{"formula": "silver hexafluorotantalate", "sg": "P4_2/mcm", "case": "Br(F) center (site 1 of 2), 1 in 24", "xc": "MS-PBEl", "remark": "doubtful: it includes the strain energy of another functional's geometry", "substitutional energy [eV]": 2.72}
{"formula": "TlK2Cl3", "sg": "Immm", "xc": "hybrid DFT (HSE06)", "lattice parameter along the a axis [Å]": 4.523, "b [Å]": 6.399, "c-axis length [Å]": 13.61, "ρ [g/cm^3]": 3.279, "mean NN distance [Å]": 3.175, "mean nearest-neighbour (NN) distance of thallium for a coordination number of 6 [Å]": 3.236}
{"formula": "WTa4C5", "sg": "I4/mmm", "xc": "MACE-MPA-0 (machine-learned potential)", "mean atomic volume [Å3/atom]": 11.0}
{"formula": "NiRuGeSi", "sg": "P2_1", "case": "(001) surface, 4.6 Å film", "xc": "DFT-PBEsol", "density of states within about 0.2 eV of the Fermi energy [states/eV per atom]": 0.419}
{"formula": "Pb3CdS4", "sg": "Imm2", "case": "(100) surface, 4.1 Å film", "xc": "DFT-PBEsol", "electron affinity [eV]": 2.91}
{"formula": "GaCrTa", "sg": "C2/m", "case": "Fe(Cr) center, 1 in 12", "xc": "DFT (r2SCAN)", "remark": "doubtful: the cells may differ in a second way, such as a distortion that only some of them made, so their differences needn't come from the stated change", "average bond length at the dopant site (6 nearest neighbors) [Å]": 2.494}
{"formula": "La2Ir", "sg": "P-3m1", "case": "(10-10) surface, 14.6 Å film", "xc": "r2SCAN+SOC", "γ_surf [J/m2]": 0.91}
{"formula": "SrSO2", "sg": "Aea2", "xc": "DFT (LDA)", "bulk elastic modulus [GPa]": 70}